Calculated properties

According to r2SCAN with the coupling to phonons, cubic Ti4Rh7Si6 in No. 229 has a linear specific heat coefficient γ_el (r2SCAN, incl. any SOC correction) of 17.43 mJ/(mol K²).
According to r2SCAN with the coupling to phonons, orthorhombic Ti2Ge3Si in No. 20 has a linear specific heat coefficient γ_el (r2SCAN, incl. any SOC correction) of 6.11 mJ/(mol K²).
According to r2SCAN with the coupling to phonons, Ti3C2P in P63/mmc has a linear specific heat coefficient γ_el (r2SCAN, incl. any SOC correction) of 7.39 mJ/(mol K²).
According to Eliashberg theory (on r2SCAN's linear response, with PBEsol's spin-orbit correction), Sc5As4Te in Immm has a linear specific heat coefficient γ_el (r2SCAN, incl. any SOC correction) of 5.71 mJ/(mol K²), a r2SCAN superconducting critical temperature from the anisotropic Eliashberg equations with any spin–orbit coupling (SOC) correction applied of 0.0 K, an electron-phonon coupling strength of 0.14, a r2SCAN-based isotropic Migdal–Eliashberg critical temperature corrected for spin-orbit interaction where applicable of 0.0 K, an electron–phonon coupling constant times mean square phonon energy (r2SCAN, including any spin–orbit correction) of 85 meV² and an Allen-Dynes logarithmic average frequency ω_ln (r2SCAN, any SOC correction included) of 22.3 meV.
At the r2SCAN with the coupling to phonons level, tetragonal KCo2P2 in No. 139 shows a linear specific heat coefficient γ_el (r2SCAN, incl. any SOC correction) of 4.53 mJ/(mol K²).
At the Eliashberg theory (on r2SCAN's linear response, with PBEsol's spin-orbit correction) level, tetragonal BaPtIn6 in No. 123 shows a linear specific heat coefficient γ_el (r2SCAN, incl. any SOC correction) of 7.89 mJ/(mol K²), a r2SCAN superconducting critical temperature from the anisotropic Eliashberg equations with any spin–orbit coupling (SOC) correction applied of 0.0 K, an electron-phonon coupling strength of 0.36, a T_c (isotropic Migdal–Eliashberg) of 0.0 K, an electron–phonon coupling constant times mean square phonon energy (r2SCAN, including any spin–orbit correction) of 46 meV² and an Allen-Dynes logarithmic average frequency ω_ln (r2SCAN, any SOC correction included) of 9.1 meV.
At the r2SCAN with the coupling to phonons level, Sc2TcGe2 in P4/mbm shows a linear specific heat coefficient γ_el (r2SCAN, incl. any SOC correction) of 8.59 mJ/(mol K²).
At the Eliashberg theory (on r2SCAN's linear response, with PBEsol's spin-orbit correction) level, cubic BaAuGa in No. 198 shows a linear specific heat coefficient γ_el (r2SCAN, incl. any SOC correction) of 1.93 mJ/(mol K²), a r2SCAN superconducting critical temperature from the anisotropic Eliashberg equations with any spin–orbit coupling (SOC) correction applied of 0.0 K, an EPC constant λ (r2SCAN, SOC-corrected where applicable) of 0.19, a r2SCAN-based isotropic Migdal–Eliashberg critical temperature corrected for spin-orbit interaction where applicable of 0.0 K, a product λ⟨ω²⟩ of EPC constant and mean square phonon frequency of 25.8 meV² and an Allen-Dynes logarithmic average frequency ω_ln (r2SCAN, any SOC correction included) of 8.7 meV.
At the Eliashberg theory (on r2SCAN's linear response, with PBEsol's spin-orbit correction) level, hexagonal Y3SnN2 in No. 194 shows a linear specific heat coefficient γ_el (r2SCAN, incl. any SOC correction) of 3.51 mJ/(mol K²), a r2SCAN superconducting critical temperature from the anisotropic Eliashberg equations with any spin–orbit coupling (SOC) correction applied of 0.1 K, an electron-phonon coupling strength of 0.28, a T_c (isotropic Migdal–Eliashberg) of 0.0 K, an electron–phonon coupling constant times mean square phonon energy (r2SCAN, including any spin–orbit correction) of 167 meV² and an Allen-Dynes logarithmic average frequency ω_ln (r2SCAN, any SOC correction included) of 14.7 meV.
At the Eliashberg theory (on r2SCAN's linear response, with PBEsol's spin-orbit correction) level, Y3SnSe2 in C2/c shows a linear specific heat coefficient γ_el (r2SCAN, incl. any SOC correction) of 5.03 mJ/(mol K²), a r2SCAN superconducting critical temperature from the anisotropic Eliashberg equations with any spin–orbit coupling (SOC) correction applied of 0.0 K, an electron-phonon coupling strength of 0.26, a T_c (isotropic Migdal–Eliashberg) of 0.0 K, an electron–phonon coupling constant times mean square phonon energy (r2SCAN, including any spin–orbit correction) of 74 meV² and an Allen-Dynes logarithmic average frequency ω_ln (r2SCAN, any SOC correction included) of 15.5 meV.
According to Eliashberg theory (on r2SCAN's linear response, with PBEsol's spin-orbit correction), Y3IrAl3Ge2 in P-62m has a linear specific heat coefficient γ_el (r2SCAN, incl. any SOC correction) of 6.72 mJ/(mol K²), a r2SCAN superconducting critical temperature from the anisotropic Eliashberg equations with any spin–orbit coupling (SOC) correction applied of 0.0 K, an electron-phonon coupling strength of 0.29, a T_c (isotropic Migdal–Eliashberg) of 0.0 K, an electron–phonon coupling constant times mean square phonon energy (r2SCAN, including any spin–orbit correction) of 145 meV² and an Allen-Dynes logarithmic average frequency ω_ln (r2SCAN, any SOC correction included) of 18.9 meV.
At the Eliashberg theory (on r2SCAN's linear response, with PBEsol's spin-orbit correction) level, rhombohedral TlPb in No. 166 shows a linear specific heat coefficient γ_el (r2SCAN, incl. any SOC correction) of 5.20 mJ/(mol K²), a r2SCAN superconducting critical temperature from the anisotropic Eliashberg equations with any spin–orbit coupling (SOC) correction applied of 5.4 K, an EPC constant λ (r2SCAN, SOC-corrected where applicable) of 1.57, a r2SCAN-based isotropic Migdal–Eliashberg critical temperature corrected for spin-orbit interaction where applicable of 5.2 K, a relative spread of the superconducting gap over the Fermi surface (r2SCAN, with any SOC correction) of 34 % and an intrinsic London penetration depth from r²SCAN, with any correction for spin-orbit coupling of 47 nm.
According to r2SCAN with the coupling to phonons, orthorhombic Ru6Ga5Ge in No. 65 has a linear specific heat coefficient γ_el (r2SCAN, incl. any SOC correction) of 41.68 mJ/(mol K²).
According to Eliashberg theory (on r2SCAN's linear response, with PBEsol's spin-orbit correction), tetragonal ThRh2Cu in No. 123 has a linear specific heat coefficient γ_el (r2SCAN, incl. any SOC correction) of 4.19 mJ/(mol K²), a r2SCAN superconducting critical temperature from the anisotropic Eliashberg equations with any spin–orbit coupling (SOC) correction applied of 0.0 K, an EPC constant λ (r2SCAN, SOC-corrected where applicable) of 0.23, a r2SCAN-based isotropic Migdal–Eliashberg critical temperature corrected for spin-orbit interaction where applicable of 0.0 K, a product λ⟨ω²⟩ of EPC constant and mean square phonon frequency of 45.6 meV² and an Allen-Dynes logarithmic average frequency ω_ln (r2SCAN, any SOC correction included) of 12.6 meV.
According to r2SCAN with the coupling to phonons, orthorhombic Sc4GeS3 in No. 65 (spin-orbit: if heavy) has a linear specific heat coefficient γ_el (r2SCAN, incl. any SOC correction) of 9.11 mJ/(mol K²).
According to r2SCAN with the coupling to phonons, shandite-type Ni3In2S2 has a linear specific heat coefficient γ_el (r2SCAN, incl. any SOC correction) of 8.16 mJ/(mol K²).
At the Eliashberg theory (on r2SCAN's linear response, with PBEsol's spin-orbit correction) level, monoclinic Nb2Te2S in No. 11 shows a linear specific heat coefficient γ_el (r2SCAN, incl. any SOC correction) of 7.17 mJ/(mol K²), a r2SCAN superconducting critical temperature from the anisotropic Eliashberg equations with any spin–orbit coupling (SOC) correction applied of 3.2 K, an EPC constant λ (r2SCAN, SOC-corrected where applicable) of 0.64, a r2SCAN-based isotropic Migdal–Eliashberg critical temperature corrected for spin-orbit interaction where applicable of 2.6 K, an intrinsic London penetration depth from r²SCAN, with any correction for spin-orbit coupling of 139 nm and a clean-limit coherence length (r2SCAN, with any SOC correction) of 91 nm.
According to r2SCAN with the coupling to phonons, Nb2S in P4/nmm (spin-orbit: if heavy) has a linear specific heat coefficient γ_el (r2SCAN, incl. any SOC correction) of 8.12 mJ/(mol K²).
At the r2SCAN with the coupling to phonons level, orthorhombic Mg2Cu in No. 70 shows a linear specific heat coefficient γ_el (r2SCAN, incl. any SOC correction) of 2.32 mJ/(mol K²).
According to r2SCAN with the coupling to phonons, tetragonal ZrGa in No. 141 has a linear specific heat coefficient γ_el (r2SCAN, incl. any SOC correction) of 2.71 mJ/(mol K²).
According to r2SCAN with the coupling to phonons, orthorhombic Ti4AlN2 in No. 63 has a linear specific heat coefficient γ_el (r2SCAN, incl. any SOC correction) of 10.61 mJ/(mol K²).
According to r2SCAN with the coupling to phonons, monoclinic Zr2Nb2C3 in No. 12 has a linear specific heat coefficient γ_el (r2SCAN, incl. any SOC correction) of 6.46 mJ/(mol K²).
According to r2SCAN with the coupling to phonons, monoclinic Y8P3S4 in No. 12 has a linear specific heat coefficient γ_el (r2SCAN, incl. any SOC correction) of 16.01 mJ/(mol K²).
At the r2SCAN with the coupling to phonons level, LaMg11Rh in C2/m shows a linear specific heat coefficient γ_el (r2SCAN, incl. any SOC correction) of 20.32 mJ/(mol K²).